Calculated properties

| Formula | Space group | Method | Remark | Total magnetic moment per atom [μB/atom] |
|---|---|---|---|---|
| calcium silver iodide Ca2AgI5 | C2/m | r2SCAN | - | 0.00 |
| intermetallic K2ZnSn | Cmcm | HSE06 | - | 0.00 |
| LaBi2O3Cl3 | P4/nmm | HSE06 | - | 0.00 |
| holmium osmium iridium phosphide HoOs3IrP12 | R-3 | r2SCAN | 4f moments left out | 0.00 |